Calculated properties

Formula, Space group, Case, Theory, avg. NN distance rNN [Å], Film thickness measured between the outermost atomic centers [Å], Shortest nearest-neighbor distance [Å]
(0001)-oriented hexagonal lanthanum oxide surface, No. 164, 6.0 Å slab, GGA-PBEsol, 2.409, 4.160, 2.337